Calculations on a surface Ru atom (bonded to 6 Al and 4 Ru, and to Cl of the adsorbate; level with the adsorbate-free surface's top heavy atom; one of 4 alike) beside reacted SiMeCl3 (split into CH3Si (on Al and Ru) and 3 × Cl (on Al and Ru)) on clean RuAl(110) slab (coverage 1.00 × 10¹⁴ cm⁻²) with r2SCAN ΔSCF on r2SCAN+rVV10 geometries (remark: its lab check passed, but had no case like this; other products may be lower) yield a binding energy offset of the ruthenium 3d5/2 photoemission peak from the substrate's own peak of -0.09 eV, a Ru 3d5/2 core-level shift excluding final-state screening, relative to the same line of the substrate of 0.01 eV and a final-state contribution to the Ru 3d5/2 core-level shift relative to the substrate peak of -0.10 eV.